DFT results

Pca2_1 Hf0.5Zr0.5O2 (111) slab in vacuum (2 cation layers), c-axis polarization, plane-by-plane Hf/Zr alternation, 1 extra F⁻ on the + surface and as many F in place of O on the − surface per 45 Å² cell by r2SCAN+rVV10 (remark: not checked against measurements) => avg. F bond length (F CN = 2, negative polar face) 2.17 Å, avg. F Bader charge (bound to 2 cations, negative polar face) -0.78 e, avg. O bond length (O CN = 2, negative polar face) 1.99 Å, avg. O Bader charge (bound to 2 cations, negative polar face) -1.26 e, avg. O bond length (O CN = 3, negative polar face) 2.15 Å, avg. O Bader charge (bound to 3 cations, negative polar face) -1.33 e